Calculated properties

BaNpO2(PO4)·H2O [P2_1/c, no. 14] was studied in r2SCAN+U, where its nearest neighbours (H–O) equals 0.97 Å, its nearest neighbours (P–O) equals 1.52 Å, its nearest neighbours (Np–O) equals 1.86 Å and its nearest neighbours (Ba–O) equals 2.74 Å.
C6H14O [C2/m, no. 12] was studied in r2SCAN+rVV10, where its electron mass (along b) equals 0.87 m_e, its electron mass (at 29° from [101]) equals 1.2 m_e and its electron mass (at 17° from [10−1]) equals 1.3 m_e.